Computed values

Calculations on In2GaSb3N6 (#8) with PET-MAD-S 1.6 (machine-learned potential) yield a formation energy from the elements of 0.2 eV atom⁻¹.

With r2SCAN, we obtain for Ir4C (Pm-3m) a formation energy from the elements of 0.7 eV atom⁻¹.

With PET-OMat-S (machine-learned potential), we obtain for Zn5Al3 (#22) a formation energy from the elements of 0.0 eV atom⁻¹.

Calculations on GeTaCSn (#156) with PET-OMAD-S (machine-learned potential) yield a formation energy from the elements of 0.6 eV atom⁻¹.

With MACE-MPA-0 (machine-learned potential), we obtain for Sr2HfTaO6 (#124) a formation energy from the elements of -3.3 eV atom⁻¹.

With PBEsol, we obtain for ZrW3C4 (#166) a formation energy from the elements of -0.1 eV atom⁻¹.

Calculations on Ta2NbAsO10 (#6) with r2SCAN yield a formation energy from the elements of -2.4 eV atom⁻¹.

With PBEsol, we obtain for PtNiCu (#156) a formation energy from the elements of 0.0 eV atom⁻¹.